- a-SiO$_{2}$ with 4.1 OH/nm², etch step (*O)3Si(OH) + HF(g) + MeOH(g) → (*O)3SiF + CH3OH(g) + H2O(g) (HF replacing OH, with MeOH as the proton's relay), Si site with initial Si–O bond lengths of 1.59, 1.61, 1.64 and 1.65 Å, cell area 1.45 nm²: ωB97M-V//r2SCAN+rVV10 with a CCSD(T) cluster correction (remark: not checked against measurements; one patch of a glass that a learned potential made; one site of one small amorphous model; the surface is metastable, as it has a lower form) co-adsorption energy of both molecules before reaction (negative if bound) -1.29 eV, reaction energy (from the separated reactants to the separated products) -0.12 eV, reaction energy (from the separated reactants to the adsorbed products, before desorption) -0.91 eV